First-principles data

PBEsol gives HfZn2O4 [Pbam, orthorhombic] a B_0 of 169 GPa. PET-OMat-S (machine-learned potential) gives NdOs2Al2B [P4/mmm] a B_0 of 149 GPa. PBEsol predicts that TaNb5N6 [P-6m2] has a B_0 of 346 GPa. GFN1-xTB (tight binding) predicts that B2NP [P3m1, trigonal] has a B_0 of 218 GPa. PBEsol+SOC gives AlZnLiSc [F-43m, cubic] a B_0 of 74 GPa. SevenNet-l3i5 (machine-learned potential) predicts that Ru4Zn2AlGe [P4/mmm] has a B_0 of 184 GPa. PET-MAD-S 1.6 (machine-learned potential) predicts that NbRb2SeBr5 [I4mm, tetragonal] has a B_0 of 14 GPa. PET-MAD-S 1.6 (machine-learned potential) predicts that CaRbCsFI3 [Imm2, orthorhombic] has a B_0 of 17 GPa.